r2SCAN run on Ti5Fe4Co (P4/mmm) finished: magnetic moment per atom = 0.11 μB/atom
r2SCAN run on TiMnIr2 (P4/mmm, no. 123) finished: magnetic moment per atom = 0.00 μB/atom